Simulation summary

| crystal | method | remark | thermochemical threshold energy at 0 K [eV] |
|---|---|---|---|
| the gas-phase dissociative ionization e⁻ + MoCl4 → MoCl3⁺ + Cl + 2 e⁻ | ωB97M-V//ωB97X-D3(BJ) | not checked against measurements | 12.41 |